DFT results

ordered Sc0.75Ga0.25N [C2/m] by PET-OMAD-S+D3(BJ) (machine-learned potential) -> atomic volume 10.5 Å³/atom
B1 AlSb by DFT-PBE -> incompressibility 62 GPa [observed: AlSb (zincblende, F-43m): bulk modulus = 58 GPa]
Li2NiAlO4 [C2/m], biaxial ε_∥ = +0.75%, (001) plane by DFT-PBEsol -> longest Ni–X distance (X = first-shell neighbor) 1.978 Å, lattice strain perpendicular to the (001) planes -0.507 %
ordered SnSi1.5Ge0.5P4 [Pm] by PET-MAD-S 1.6 (machine-learned potential) -> minimum optical phonon frequency ω_min at the Γ point (imaginary modes negative) -111.8 cm-1
stishovite (SiO2), strained +1.2% in shear between [001] and [100] by DFT-PBE -> ε(0) 11.6 [observed: unstrained SiO2 (amorphous, fused quartz): static permittivity = 3.9 (at 1 MHz)]
HfZrN2 [P4/nmm] by PET-MAD-S 1.6 (machine-learned potential) -> stiffness matrix element C44 96.96 GPa, ν (Hill average) 0.245, polycrystalline longitudinal sound velocity 6.158 km/s, polycrystalline transverse sound velocity 3.579 km/s, elastic-constant Debye temperature T_D 517.8 K
ordered Mg0.5Zn0.5O [R3m], biaxially strained by +1.6% in the (0001) plane, cell otherwise fixed by DFT-PBEsol -> minimum optical phonon frequency ω_min at the Γ point (imaginary modes negative) 121.2 cm-1, average electronic part of the relative permittivity 3.937
SnSi6C7 [R3m], strained +2.25% in shear between [0001] and [1-100] by DFT-PBE -> strain energy per atom 2.386 meV atom⁻¹, tangential stress 3.019 GPa
Cd2Sb2O7 [Fd-3m], -2% biaxial strain in the (001) plane by DFT-PBE -> atomic volume 12.6 Å³/atom
HfTa2Nb2C5 [Cm], biaxial ε_∥ = -0.8%, (001) plane by DFT-PBEsol -> density of electronic states g(E) within roughly 0.2 eV on either side of the Fermi level 0.306 states/eV per atom, strain energy per atom 3.285 meV atom⁻¹, avg. in-plane stress (+ = tension) -5.885 GPa
BiSb3Se2Te4, ultrathin sheet, ε_biax = +0.5% in plane by DFT-PBE -> CBM depth below vacuum 4.55 eV
MoSeTe, sheet, -1.2% uniaxial strain in its plane, at right angles to a shortest lattice vector by DFT-PBE -> IP 5.00 eV
Hf6V7Ni [P63/mmc] by DFT-PBE -> atomic volume 17.3 Å³/atom
HfTiTaN3 [P-3m1], +0.75% biaxial strain in the (0001) plane by CHGNet 0.3.0 (machine-learned potential) -> atomic volume 10.7 Å³/atom
ScGa2AlO6 [R3], +3.6% shear strain between [11-20] and [1-100] by revPBE -> hole conductivity effective mass (directional harmonic mean) 1.957 mₑ
HfNb3O8 [C2/m] by DFT-PBEsol -> density of electronic states g(E) within roughly 0.4 eV on either side of the Fermi level 0.539 states/eV per atom
RuNiSi2 [P4/mmm] by DFT-PBEsol -> atomic volume 11.7 Å³/atom
ordered AlAs0.75Sb0.25 [Cm] by RPBE+D3 -> hole conductivity effective mass (directional harmonic mean) 0.275 mₑ
RuNiCo3 [I4mm] by DFT-PBE -> atomic volume 11.7 Å³/atom
Pb2BiTaO6 [Pmna] by MACE-MPA-0 (machine-learned potential) -> atomic volume 15.7 Å³/atom
GaB3PSb2As [Pm] by DFT-PBEsol -> atomic volume 17.0 Å³/atom
RbSnBr3 [Pm-3m], -0.5% biaxial strain in the (111) plane by DFT-PBE (remark: without LO-TO splitting) -> ω_max(Γ) 39 cm-1
ZrGeSiO6 [P2], at 10 GPa by HSE06@PBE -> computed band gap E_g 6.51 eV
GaAl2PAs2 [P3m1], -1% strain applied along the [0001] axis by DFT-PBEsol -> strain energy per atom 0.947 meV atom⁻¹, uniaxial normal stress (compression negative) -1.333 GPa